Simulation summary

Calculations on a Ti dopant on a Nb site (TiNb) in ScNbO4 (Pnc2, orthorhombic) with r2SCAN with HSE06 band edges yield a (0/-) CTL above the VBM of 1.11 eV and a (0/-) CTL below the CBM of 3.81 eV.

Calculations on interstitial Pt in amorphous TiO2 (mean over sites) with HSE06 (remark: this method failed its lab check; a learned potential made the glass) yield a (+/0) CTL above the VBM of 2.69 eV, a (+/0) CTL below the CBM of 1.55 eV, a (4+/2+) CTL above the VBM of 1.62 eV, a (4+/2+) CTL below the CBM of 2.62 eV, a (2+/0) CTL above the VBM of 3.06 eV and a (2+/0) CTL below the CBM of 1.18 eV.

Calculations on a F dopant on a Se site (FSe) in CaAg2SiSe4 (I222, orthorhombic) with HSE06 yield a (+/-) CTL above the VBM of 0.41 eV and a (+/-) CTL below the CBM of 0.39 eV.

Calculations on Ta on Mo's site next to interstitial H in 2H-MoS2 (P63/mmc) with HSE06 (remark: at or just beyond a band edge in HSE06) yield a (0/-) CTL above the VBM of 1.37 eV and a (0/-) CTL below the CBM of -0.05 eV.

With r2SCAN+rVV10 with HSE06 band edges, we obtain for antisite Ge on the O sublattice (GeO) in antiperovskite Sr3GeO (Pnma, orthorhombic) a (+/0) CTL above the VBM of 0.36 eV, a (+/0) CTL below the CBM of 0.37 eV, a (0/-) CTL above the VBM of 0.53 eV and a (0/-) CTL below the CBM of 0.20 eV.

Calculations on Ge vacancy in In2Ge2O7 (Fd-3m) with HSE06 yield a (4+/3+) CTL above the VBM of 0.92 eV and a (4+/3+) CTL below the CBM of 2.17 eV.

With HSE06, we obtain for a vacant Ba site (VBa) in BaGaSnH (P3m1, trigonal) a (0/2-) CTL above the VBM of 0.13 eV and a (0/2-) CTL below the CBM of 0.69 eV.

With r2SCAN with HSE06 band edges, we obtain for a N dopant on an O site (NO) in Ba2WO3F4 (Cc, monoclinic) (site 4a at 0.37 0.06 0.79) a (3+/+) CTL above the VBM of 1.83 eV and a (3+/+) CTL below the CBM of 3.47 eV.

Calculations on an As interstitial (As_i) in In2AlAs3 (I-4m2, tetragonal) with HSE06 yield a (2+/+) CTL above the VBM of 0.14 eV, a (2+/+) CTL below the CBM of 0.98 eV, a (+/0) CTL above the VBM of 0.48 eV and a (+/0) CTL below the CBM of 0.64 eV.

With HSE06, we obtain for a vacant Ca site (VCa) in Ca2Ge (Fm-3m, cubic) a (3+/2+) CTL above the VBM of 0.13 eV, a (3+/2+) CTL below the CBM of 0.90 eV and a (2+/0) CTL above the VBM of 0.34 eV.

With r2SCAN with HSE06 band edges, we obtain for a W dopant on an As site (WAs) in As2O5 (P41212, tetragonal) (site 4a at 0.1 0.1 0) (remark: further charges may be stable) a (+/0) CTL above the VBM of 2.85 eV and a (+/0) CTL below the CBM of 0.83 eV.

With DD-RSH-CAM, we obtain for a N dopant on a Se site (NSe) in KAgHfTe2Se (P21/m, monoclinic) a (0/-) CTL above the VBM of 0.03 eV and a (0/-) CTL below the CBM of 0.76 eV.

With HSE06, we obtain for a samarium-on-magnesium substitution in orthorhombic MgB₂C₂ (Cmce) (at (0, 0.22, 0.49), Wyckoff 8f) (remark: further charges may be stable; 4f levels left out) a (+/0) CTL above the VBM of 1.30 eV and a (+/0) CTL below the CBM of 0.59 eV.

Calculations on O vacancy in amorphous Si2N2O (mean over sites) with r2SCAN (remark: the same calculation in HSE06 failed its lab check in oxides; a learned potential made the glass) yield a (2+/+) CTL above the VBM of -0.04 eV and a (2+/0) CTL above the VBM of 0.08 eV.

Calculations on N on O's site in Mg6TiO8 (Fm-3m) (site 24e at 0.23 0 0) with r2SCAN with HSE06 band edges yield a (3+/2+) CTL above the VBM of 0.00 eV and a (3+/2+) CTL below the CBM of 5.47 eV.

Calculations on a vanadium dopant on a Te site in BaTe4O9 (C2/c, monoclinic) (site 8f at 0.11 0.17 0.28) with r2SCAN with HSE06 band edges yield a (+/0) CTL above the VBM of 2.46 eV, a (+/0) CTL below the CBM of 1.84 eV, a (0/-) CTL above the VBM of 2.69 eV, a (0/-) CTL below the CBM of 1.60 eV, a (-/2-) CTL above the VBM of 2.71 eV and a (-/2-) CTL below the CBM of 1.59 eV.

Calculations on a Ge interstitial (Ge_i) in ilmenite-type MgGeO3 with DD-RSH-CAM (remark: further charges may be stable) yield a (4+/2+) CTL above the VBM of 4.52 eV, a (4+/2+) CTL below the CBM of 3.16 eV, a (2+/0) CTL above the VBM of 5.79 eV and a (2+/0) CTL below the CBM of 1.89 eV.

Calculations on antisite Ge on the Hf sublattice (GeHf) in HfGeO4 (I41/a, tetragonal) with r2SCAN with HSE06 band edges (remark: further charges may be stable) yield a (4+/3+) CTL above the VBM of 0.85 eV.

With DD-RSH-CAM, we obtain for H in an interstitial position (H_i) in Na2AuSb (Cmcm, orthorhombic) a (+/-) CTL above the VBM of 0.67 eV and a (+/-) CTL below the CBM of 0.13 eV.

With HSE06, we obtain for a vacant Zn site (VZn) in Cd2ZnSe3 (Imm2, orthorhombic) (remark: further charges may be stable) a (0/2-) CTL above the VBM of 0.66 eV and a (0/2-) CTL below the CBM of 1.05 eV.

Calculations on antisite Nb on the Cu sublattice (NbCu) in CuNb13O33 (C2/m, monoclinic) with r2SCAN with HSE06 band edges (remark: further charges may be stable; By its imaginary polar vibration the perfect crystal would distort at 0 K, and these numbers are for the undistorted form) yield a (4+/3+) CTL above the VBM of 0.97 eV, a (4+/3+) CTL below the CBM of 1.01 eV and a (3+/2+) CTL below the CBM of 0.40 eV.

With r2SCAN with HSE06 band edges, we obtain for a Ti dopant on a Ta site (TiTa) in Li5TaO5 (C2/m, monoclinic) a (+/0) CTL above the VBM of 0.99 eV and a (-/2-) CTL below the CBM of 0.03 eV.

With DD-RSH-CAM, we obtain for antisite Ca on the Ge sublattice (CaGe) in CaGeO3 (I41/a, tetragonal) (site 4b at 0 0.25 0.62) (remark: further charges may be stable) a (0/-) CTL above the VBM of 2.34 eV and a (0/-) CTL below the CBM of 4.06 eV.

With r2SCAN with HSE06 band edges, we obtain for a Mn dopant on a Sn site (MnSn) in Sn2O(CN2) (Pccn, orthorhombic) a (+/0) CTL above the VBM of 0.22 eV and a (+/0) CTL below the CBM of 1.77 eV.

In the lab, GaAs (F-43m) shows a defect level above the valence band of 0.6 eV (for Ti, donor, substitutional, DLTS), a defect level below the conduction band of 1 eV (for Ti, donor, substitutional, DLTS and capacitance transient) and a defect level above the valence band of 1.29 eV (for Ti, acceptor (-/0), substitutional on cation site). Calculations on Ti on Ga's site in zinc-blende GaAs (F-43m) with HSE06 yield a (+/0) CTL above the VBM of 0.31 eV, a (+/0) CTL below the CBM of 1.04 eV, a (0/-) CTL above the VBM of 1.17 eV and a (0/-) CTL below the CBM of 0.18 eV.

In experiments on Si (Fd-3m), the defect level above the valence band is 0.27 eV (for C, interstitial, donor, (+/0)), the defect level below the conduction band is 0.9 eV (for C, donor (+/0), interstitial), the defect level above the valence band is 1 eV (for C, acceptor (0/-), interstitial) and the defect level below the conduction band is 0.1 eV (for C, interstitial C, acceptor). Calculations on C in an interstitial position (C_i) in diamond cubic Si with HSE06 yield a (+/0) CTL above the VBM of 0.35 eV, a (+/0) CTL below the CBM of 0.80 eV, a (0/-) CTL above the VBM of 0.96 eV and a (0/-) CTL below the CBM of 0.19 eV.

With r2SCAN+rVV10 with HSE06 band edges, we obtain for a Te interstitial (Te_i) in Mg4TeSe3 (R3m, rhombohedral) (remark: further charges may be stable) a (0/2-) CTL above the VBM of 1.81 eV and a (0/2-) CTL below the CBM of 0.64 eV.

Calculations on antisite Te on the Al sublattice (TeAl) in BaGaAlTe4 (P4/nbm, tetragonal) with HSE06 yield a (+/0) CTL above the VBM of 1.00 eV, a (+/0) CTL below the CBM of 0.66 eV, a (0/-) CTL above the VBM of 1.30 eV and a (0/-) CTL below the CBM of 0.37 eV.

With HSE06, we obtain for a S dopant on a P site (SP) in Cu4SiP8 (I41/a, tetragonal) (site 16f at 0.09 0.14 0.37) a (+/0) CTL above the VBM of 1.30 eV, a (+/0) CTL below the CBM of 0.62 eV, a (0/-) CTL above the VBM of 1.37 eV and a (0/-) CTL below the CBM of 0.55 eV.

With HSE06, we obtain for a N–vacancy defect pair (NO–VAl) in rhombohedral LaAlO3 (remark: the host may rearrange around N_O–v_Al(+4)) a (4+/2+) CTL above the VBM of 1.59 eV and a (4+/2+) CTL below the CBM of 3.87 eV.

With DD-RSH-CAM, we obtain for a Sb dopant on a Sn site (SbSn) in Lu2Sn2O7 (Fd-3m, cubic) a (+/-) CTL above the VBM of 4.87 eV and a (+/-) CTL below the CBM of 0.77 eV.

With HSE06, we obtain for a Se interstitial (Se_i) in Ge3SeS2 (P21/m, monoclinic) (remark: further charges may be stable) a (0/2-) CTL above the VBM of 0.82 eV and a (0/2-) CTL below the CBM of 0.08 eV.